First-principles data

## Ti2CoPd2Si4 [P-3m1], -0.8% uniaxial strain along [11-20]
PBEsol results
V/N: 15.2 A^3/atom